crystal & symmetry & system & functional & remark & result \\
\hline
Al2Co3Mg & P4/mmm, #123 & (110) face, film thickness 4.0 Å & PBEsol+SOC & - & work function 4.1 eV \\
LiCdPSe4 & I-4 & (100) surface, 6.2 Å film & DFT-HSE06 & - & ionization energy 6.6 eV \\
Ni3Cs2S4 & Fmmm, #69 & (110) face, film thickness 5.0 Å & r²SCAN+rVV10 & doubtful: the cells may differ in a second way, such as a distortion that only some of them made, so their differences needn't come from the stated change & theoretical band gap 0.2 eV \\
Al4InAs4Sb & R3m, #160 & (11-20) face, film thickness 6.2 Å & DFT (LDA) & doubtful: it includes the strain energy of another functional's geometry & surface energy 0.8 J/m2 \\
Ti3Au4Al & I4/mmm & - & DFT-PBEsol & - & transverse speed of sound in a polycrystal 1.823 km/s; elastic Debye temperature 241.0 K \\
Co4InS8 & F-43m & - & rMS-RPBEl & doubtful: it includes the strain energy of another functional's geometry & energy of formation -0.3 eV/atom \\
LaNiRhSn2 & P4/nmm & - & DFT-PBEsol & - & density of states within about 0.2 eV of the Fermi level 0.533 states/eV per atom; shear modulus (Hill average) 46.46 GPa; Young's modulus (Hill average) 122.8 GPa; elastic constant C11 175.8 GPa; elastic constant C12 71.93 GPa; elastic constant C13 94.79 GPa \\
Au2Sc3Mg & Pmc21, #26 & - & HSEsol & - & density of states within about 0.4 eV of the Fermi level 0.454 states/eV per atom \\
ZrGa2Al3 & C2/c & (001) surface, 15.6 Å film & DFT-r2SCAN & - & mean distance to the nearest neighbour 2.654 Å; distance between the film's outermost nuclei 14.12 Å; shortest distance between two atoms 2.542 Å \\
Ga8P7As & Fmm2, #42 & neutral As-on-Ga antisite (site 4 of 4), relative to the pure elements, supercell of 32 atoms & DFT-PBEsol & - & defect formation energy 2.4 eV \\
Pd3La3Ge & - & (010) film, ca. 9 Å thick, in the ordered crystal's own setting, outermost La sites occupied by Sc & DFT-HSE06 & - & theoretical band gap 0.0 eV \\
GaAl3Si2O10 & Cm, #8 & - & DFT-r2SCAN & - & mean distance from Al to its 6 nearest neighbours 1.934 Å; mean distance from Ga to its 6 nearest neighbours 2.000 Å \\
Zr2Ge & - & (100) film, thickness ~8 Å, Sb replacing the outermost Ge atoms & DFT-r2SCAN & - & work function 3.7 eV \\
epsilon-indium sulfide & - & substitutional Bi on the In site, site fraction 1/16 & r²SCAN+D3(BJ) & - & substitution energy 1.2 eV \\
Ga6Se5S & Cm & - & GLLB-SC & - & mean electron mass 0.16 m_e \\
In2Ni2Ca & C2/m, #12 & (010) face, film thickness 6.0 Å & DFT-PBEsol & - & work function 3.8 eV \\
Si3Ge5O16 & P1 & - & SevenNet-l3i5+D3(BJ) (machine-learned potential) & - & energy of mixing from SiO2 and GeO2 in the C2/c structure 11.69 meV/atom \\
YMg6Ca & P-6m2, #187 & neutral Y-on-Mg antisite (site 1 of 2), relative to the pure elements, supercell of 48 atoms & DFT-HSE06 & doubtful: it includes the strain energy of another functional's geometry & defect formation energy 0.4 eV \\
MgSc5Pt4 & P4/mmm & - & PET-MAD-S 1.6 (machine-learned potential) & - & elastic constant C44 54.14 GPa; Poisson's ratio (Hill average) 0.334; longitudinal speed of sound in a polycrystal 3.855 km/s; transverse speed of sound in a polycrystal 1.923 km/s; elastic Debye temperature 242.3 K \\
W (tungsten) & - & substitutional Li atom, site fraction 1/32 & DFT-HSE06 & - & substitution energy 1.9 eV \\
AlCoY3S7 & P63, #173 & neutral vacant Y site, 24 atoms/cell & HLE17 & doubtful: the moment doesn't fit the electron count, so bands are partly filled on this k-mesh & theoretical widest gap near the Fermi level 1.000 eV; theoretical gap between filled and empty levels 0.000 eV \\
GaAl3P2Sb2 & Amm2 & In substituting for Ga, 1 in 4 & PBEsol+D3 & doubtful: it includes the strain energy of another functional's geometry & substitution energy 0.2 eV \\
KAuI4 & P21/c & neutral H interstitial, 24-atom cell & DFT-HSE06 & - & theoretical widest gap near the Fermi level 1.769 eV; theoretical gap between filled and empty levels 0.000 eV \\
MnPt3 & P63/mmc & (0001) surface, 6.8 Å film & PET-OMat-S (machine-learned potential) & - & surface energy 1.5 J/m2 \\
ZnCd2MgSe4 & P-42m, #111 & neutral Mg-on-Zn antisite, relative to the pure elements, supercell of 32 atoms & r²SCAN+SOC & doubtful: it includes the strain energy of another functional's geometry & defect formation energy -1.3 eV \\
Au3Pt & R-3m, #166 & - & DFT (LDA) & - & density of states within about 0.2 eV of the Fermi level 0.376 states/eV per atom; mean Fermi velocity 8.971 10⁵ m/s \\
Fe3Cr5 & Cmmm, #65 & (010) face, film thickness 5.9 Å & r²SCAN+rVV10 & doubtful & density of states within about 0.2 eV of the Fermi level 0.814 states/eV per atom; spin polarisation near the Fermi level -32.76 %; largest spin moment on one atom 3.016 μB \\
Cd4SeSPo2 & I-4, #82 & - & DFT-PBEsol & - & shear modulus (Hill average) 13.08 GPa; Young's modulus (Hill average) 35.76 GPa; highest zone-centre vibration of the computed cell 255.5 cm⁻¹; energy of mixing from Cd2SPo and Cd2SePo in the I-42d structure 0.516 meV/atom; Poisson's ratio (Hill average) 0.367; longitudinal speed of sound in a polycrystal 3.103 km/s \\
Hf3Ni4Si4 & Immm & Y substituting for Hf (6-fold site), 1 in 9 & HISS & - & density of states within about 0.4 eV of the Fermi level 0.262 states/eV per atom \\
PdTi2Si2 & P4/mbm, #127 & - & MS-B86bl & - & theoretical band gap 0.0 eV \\
CoHfSi & Pnma, #62 & (010) face, film thickness 5.7 Å & r²SCAN+rVV10 & - & density of states within about 0.2 eV of the Fermi level 0.573 states/eV per atom \\
OsK2O2Cl4 & I4/mmm, #139 & (101) face, film thickness 5.4 Å & DFT-HSE06 & - & electron affinity 3.8 eV \\